[r²SCAN] orthorhombic CeRuH5 (cerium ruthenium hydride) in Immm: volume per atom = 9.1 A^3/atom
[r2SCAN+rVV10] orthorhombic Ba2PdS3 (barium palladium sulfide) in Immm: PDOS(E_F) of barium 5d orbitals per eV per atom of Ba = 0.055, PDOS(E_F) of palladium 4d orbitals per eV per atom of Pd = 0.59, PDOS(E_F) of sulfur 3p orbitals per eV per atom of S = 0.36
[r²SCAN] trigonal MgHf2Pd3 intermetallic in P-3m1: heat of formation = -0.67 eV per atom
[r²SCAN] In2Ga3 in R-3m: volume per atom = 21.8 A^3/atom